First-principles data

According to HSE06 on r2SCAN geometries, a Zn atom (bonded to 4 O; 3.75 Å from the defect) at an O vacancy holding one H (charge +1; as H on metal; the missing O was bonded to 1 In, 1 Ga and 1 Zn; nearest metals Ga at 1.7 Å, Zn at 2.1 Å, In at 2.3 Å, Zn at 2.8 Å and Zn at 3.0 Å) in InGaZnO4 (amorphous) (remark: such values missed their lab check; a learned potential made the glass) has a quadrupole coupling C_Q of ⁶⁷Zn of 12.9 MHz.
According to rev-vdW-DF2, the band of the bend of SiH bonded to two Cl and O (mixed with the skeletal bend at SiH bonded to two Cl and O; the higher in wavenumber of 2 such; one mode per cell) at the reacting site after the step O-H* + SiHCl3 → O-SiHCl2* + HCl on a-SiO2 terminated by OH at an areal density of 4.1 nm⁻² (1.5 nm² cell) (remark: such values missed their lab check in r2SCAN+rVV10; one small patch, and a learned potential made the glass; the product may have lower forms) has a harmonic wavenumber of 812 cm-1.